Q: What does r2SCAN give for PdPt6Zn2 (space group C2/m)?
A: The lightness (L*) is 84, the CIELAB a* is 1, the b* (CIELAB color) is 5 and the C* (CIELAB color) is 5.

Q: What does r2SCAN give for tetragonal La2 Ni4 Pt1 Sb3 (space group P-4m2, #115)?
A: The lightness (L*) is 73, the CIELAB a* is 0.00, the b* (CIELAB color) is 7 and the C* (CIELAB color) is 7.